r²SCAN+SOC gives PtHgAs (space group P4/nmm, No. 129) (external pressure of 1.5 GPa) (remark: doubtful) a DOS near E$_{F}$ (about ±0.2 eV) of 0.450 states/eV per atom. In experiments on Al (Fm-3m), the shear modulus is 26.1 GPa (293 K), the Young's modulus is 69 GPa (wire), the C11 is 108 GPa (fcc) and the C12 is 61.3 GPa (cubic, single crystal, 298 K). PBE predicts that Al (space group Fm-3m) has a DOS near E$_{F}$ (about ±0.2 eV) of 0.395 states/eV per atom, a mean magnitude of the group velocity on the Fermi surface of 15.12 10⁵ m/s, a Voigt–Reuss–Hill shear modulus of 30.92 GPa, a polycrystalline Young's modulus (Hill) of 81.93 GPa, a c$_{11}$ of 113.2 GPa and a c$_{12}$ of 60.31 GPa. LDA predicts that SbVC$_{2}$ (space group P6$_{3}$mc, No. 186) has a DOS near E$_{F}$ (about ±0.2 eV) of 0.553 states/eV per atom. r2SCAN predicts that TiNb$_{3}$TaN$_{5}$ (space group R3m, No. 160) (external pressure of 4 GPa) has a DOS near E$_{F}$ (about ±0.2 eV) of 0.421 states/eV per atom. WC predicts that NiAs-type MoN (space group P6$_{3}$/mmc, No. 194) (+2.25% biaxial strain in (11-20), no Poisson relaxation) has a DOS near E$_{F}$ (about ±0.2 eV) of 0.519 states/eV per atom, a mean magnitude of the group velocity on the Fermi surface of 6.447 10⁵ m/s, an energy difference ΔE with respect to the unstrained lattice of 29.07 meV per atom and a ⟨σ$_{∥}$⟩ (tension positive) of 19.30 GPa. PBEsol gives V$_{2}$NbTaN$_{4}$ (space group Pmm2, No. 25) (remark: doubtful) a DOS near E$_{F}$ (about ±0.2 eV) of 0.124 states/eV per atom. RPBE gives NiCo$_{2}$FeB$_{2}$ (space group Cm, No. 8) (+3.6% shear deformation between [010] and [100]) a DOS near E$_{F}$ (about ±0.2 eV) of 1.019 states/eV per atom, a spin polarisation of the electronic states near the Fermi level of -47.05 % and a highest spin magnetic moment among all atomic sites of 1.982 Bohr magnetons. LDA gives MoAs (space group I41md) a DOS near E$_{F}$ (about ±0.2 eV) of 0.733 states/eV per atom and a mean magnitude of the group velocity on the Fermi surface of 3.332 10⁵ m/s. TPSS predicts that VTi$_{2}$C$_{3}$ (space group Immm, No. 71) (+1% (100) biaxial strain) has a DOS near E$_{F}$ (about ±0.2 eV) of 0.329 states/eV per atom. PBEsol gives AgW$_{3}$Ta (space group Cm, No. 8) (-2% strain applied along the [001] axis) (remark: doubtful: the average over energy may be far from the value at the Fermi level itself, and can even change the other way) a DOS near E$_{F}$ (about ±0.2 eV) of 0.637 states/eV per atom. Experimentally, Pd (Fm-3m) has a shear modulus of 43 GPa (polycrystal, coarse-grained, fully dense), a Young's modulus of 124 GPa (fcc), a C11 of 227 GPa (fcc, 300 K) and a C12 of 176.1 GPa (fcc, 0 K). AM05 predicts that Pd has a DOS near E$_{F}$ (about ±0.2 eV) of 2.133 states/eV per atom, a mean magnitude of the group velocity on the Fermi surface of 2.971 10⁵ m/s, a Voigt–Reuss–Hill shear modulus of 53.05 GPa, a polycrystalline Young's modulus (Hill) of 146.5 GPa, a c$_{11}$ of 244.6 GPa and a c$_{12}$ of 184.2 GPa. revPBE predicts that PbMgNi$_{4}$ (space group P-6m2, No. 187) (external pressure of 10 GPa) has a DOS near E$_{F}$ (about ±0.2 eV) of 0.712 states/eV per atom. LDA predicts that NbTa$_{2}$HfC$_{4}$ (space group Pmm2, No. 25) has a DOS near E$_{F}$ (about ±0.2 eV) of 0.325 states/eV per atom. LAK predicts that Zn$_{2}$SrN$_{2}$ (space group P2/m, No. 10) has a DOS near E$_{F}$ (about ±0.2 eV) of 0.154 states/eV per atom. PBE predicts that Al$_{2}$P$_{3}$ (space group C2/m, No. 12) has a DOS near E$_{F}$ (about ±0.2 eV) of 0.166 states/eV per atom. r2SCAN gives ordered HgTe$_{0.5}$S$_{0.5}$ (space group P4/mmm, No. 123) a DOS near E$_{F}$ (about ±0.2 eV) of 0.444 states/eV per atom and a mean magnitude of the group velocity on the Fermi surface of 6.503 10⁵ m/s. r²SCAN+rVV10 predicts that Ge$_{2}$SbAuTe$_{5}$ (space group P3m1, No. 156) (-2% (0001) biaxial strain) has a DOS near E$_{F}$ (about ±0.2 eV) of 0.589 states/eV per atom. PBEsol gives Al$_{2}$Pt (space group I4/mmm, No. 139) (-1% (001) biaxial strain) a DOS near E$_{F}$ (about ±0.2 eV) of 0.236 states/eV per atom and a mean magnitude of the group velocity on the Fermi surface of 9.635 10⁵ m/s. LDA predicts that ordered Hf$_{0.5}$Ti$_{0.5}$B (space group P2$_{1}$/m, No. 11) (+0.5% (001) biaxial strain) has a DOS near E$_{F}$ (about ±0.2 eV) of 0.519 states/eV per atom, an energy difference ΔE with respect to the unstrained lattice of 0.893 meV per atom and a ⟨σ$_{∥}$⟩ (tension positive) of 2.403 GPa. PBEsol predicts that TiPbS$_{3}$ (space group Pm-3m, No. 221) has a DOS near E$_{F}$ (about ±0.2 eV) of 0.321 states/eV per atom. r2SCAN predicts that Mg2SnCdS4 (space group P4/mmm) has a DOS near E$_{F}$ (about ±0.2 eV) of 0.059 states/eV per atom. vdW-DF-cx predicts that GaCr$_{3}$O (space group Pm-3m, No. 221) (external pressure of 10 GPa) has a DOS near E$_{F}$ (about ±0.2 eV) of 0.879 states/eV per atom. WC gives Ni$_{3}$Co$_{3}$FeMn (space group P4mm, No. 99) a DOS near E$_{F}$ (about ±0.2 eV) of 1.073 states/eV per atom, a spin polarisation of the electronic states near the Fermi level of -20.84 % and a highest spin magnetic moment among all atomic sites of 2.973 Bohr magnetons. PBE predicts that perovskite-type Rh$_{3}$LaB (ε = +2.25% along [001], all other strain components zero) has a DOS near E$_{F}$ (about ±0.2 eV) of 0.738 states/eV per atom.